Simulation summary

At the GGA-PBEsol level, GeN₂Zn (R3m, no. 160) shows a Hill-averaged shear modulus G_H of 77.27 GPa, a VRH-averaged elastic modulus E of 200.7 GPa, a C11 of 289.0 GPa, a C12 of 124.9 GPa, a C13 of 86.67 GPa and a C33 of 319.5 GPa.
According to GFN1-xTB (tight binding), C₃Ti₂V (Immm, no. 71) has a Hill-averaged shear modulus G_H of 127.8 GPa, a VRH-averaged elastic modulus E of 329.3 GPa, a Poisson's ratio from the Hill-averaged bulk and shear moduli of 0.288, a polycrystalline P-wave velocity of 8.847 km s⁻¹, a speed of sound (shear waves, polycrystal) of 4.827 km s⁻¹ and a θ_D from elastic constants of 764.4 K.
At the PET-OMAD-S (machine-learned potential) level, In3NPAs (P3m1) shows a Hill-averaged shear modulus G_H of 27.48 GPa, a VRH-averaged elastic modulus E of 73.06 GPa, a C11 of 108.5 GPa, a C12 of 49.71 GPa, a C13 of 47.71 GPa and a C33 of 139.4 GPa.
At the SevenNet-l3i5 (machine-learned potential) level, In2AsSb (P3m1) shows a Hill-averaged shear modulus G_H of 15.77 GPa, a VRH-averaged elastic modulus E of 42.02 GPa, a C11 of 64.38 GPa, a C12 of 33.17 GPa, a C13 of 28.57 GPa and a C33 of 66.72 GPa.
According to MACE-MPA-0 (machine-learned potential), MnTe₃Zn₂ (Imm2, no. 44) (remark: not the ground state) has a Hill-averaged shear modulus G_H of 17.18 GPa and a VRH-averaged elastic modulus E of 45.17 GPa.
At the GGA-PBEsol level, AsB₂Sb (P4̄m2, no. 115) (with the lattice vectors of B₂SbP) shows a Hill-averaged shear modulus G_H of 111.9 GPa, a VRH-averaged elastic modulus E of 274.6 GPa, a C11 of 335.9 GPa, a C12 of 53.89 GPa and a C13 of 109.4 GPa.
At the PET-OMAD-S (machine-learned potential) level, Ge₆SSe₃Te₂ (Pm, no. 6) shows a Hill-averaged shear modulus G_H of 24.15 GPa, a VRH-averaged elastic modulus E of 60.88 GPa, a Poisson's ratio from the Hill-averaged bulk and shear moduli of 0.261, a polycrystalline P-wave velocity of 3.590 km s⁻¹, a speed of sound (shear waves, polycrystal) of 2.042 km s⁻¹ and a θ_D from elastic constants of 237.8 K.
According to MACE-MPA-0 (machine-learned potential), AgCoCu₂ (Pmmm, no. 47) has a Hill-averaged shear modulus G_H of 31.42 GPa, a VRH-averaged elastic modulus E of 86.60 GPa, a Poisson's ratio from the Hill-averaged bulk and shear moduli of 0.378, a polycrystalline P-wave velocity of 4.180 km s⁻¹, a speed of sound (shear waves, polycrystal) of 1.851 km s⁻¹ and a θ_D from elastic constants of 262.5 K.
At the MACE-MPA-0 (machine-learned potential) level, Ba₂O₆RuTi (P4/mmm, no. 123) shows a Hill-averaged shear modulus G_H of 79.53 GPa, a VRH-averaged elastic modulus E of 205.1 GPa, a C11 of 249.4 GPa, a C12 of 121.3 GPa, a C13 of 120.0 GPa and a C33 of 242.0 GPa.
According to GFN1-xTB (tight binding), As₂In₇N₂P₃ (Cm, no. 8) has a Hill-averaged shear modulus G_H of 17.41 GPa and a VRH-averaged elastic modulus E of 47.31 GPa.
At the PET-OMat-S (machine-learned potential) level, Ag₄Y₃ (R3̄, no. 148) shows a Hill-averaged shear modulus G_H of 21.26 GPa, a VRH-averaged elastic modulus E of 57.54 GPa, a C11 of 94.07 GPa, a C12 of 49.90 GPa, a C13 of 50.27 GPa and a C33 of 100.2 GPa.
According to MACE-MPA-0 (machine-learned potential), CN₃Ru₂Ta₂ (C2/m, no. 12) (remark: doubtful: it relaxed to a cell whose proportions differ from the given one's by over 8%) has a Hill-averaged shear modulus G_H of 41.19 GPa, a VRH-averaged elastic modulus E of 116.9 GPa, a Poisson's ratio from the Hill-averaged bulk and shear moduli of 0.419, a polycrystalline P-wave velocity of 4.953 km s⁻¹, a speed of sound (shear waves, polycrystal) of 1.851 km s⁻¹ and a θ_D from elastic constants of 284.1 K.